olivine-type Ca₂GeS₄ by HSE -> volume per atom 26 Å^3/atom
TaGe₂ (P6₂22) by r²SCAN -> density ρ 11.26 g/cm^3, energy of cohesion 5.41 eV atom⁻¹, total DOS at the Fermi energy 0.389 per eV per atom; vs experiment: density 11.28 g/cm³ (CrSi2 type, pycnometric)
ZrNbO₄F (P222₁) by r²SCAN -> computed band-gap energy 1.2 eV
BaGdCl5 (C2/c) by r²SCAN+rVV10 -> density ρ 4.37 g/cm^3, decomposition energy ΔE_d (compound minus competing phases) -6 meV atom⁻¹, energy of cohesion 4.72 eV atom⁻¹
Ag₈Mg₃Ga₄RhF₂₈ (P1) by r²SCAN -> volume per atom 13 Å^3/atom
Zr₃GeC(001) (Cmcm) by r²SCAN -> surface formation energy 2.1 J m⁻²
C₂N₂ (Pbca) by r²SCAN -> Fröhlich α_e 3.10, E_b of the large electron polaron 99.7 meV, electron large-polaron effective mass 5.848 m_0, Fröhlich coupling constant for holes 3.69, large-polaron binding energy E_p (holes) 119.9 meV, phonon-renormalized hole mass (Fröhlich polaron) 10.414 m_0
TiTaN2 (P4/mmm), (110) surface by RPA, on RPBE's structures -> CO adsorption energy (RPA) -0.85 eV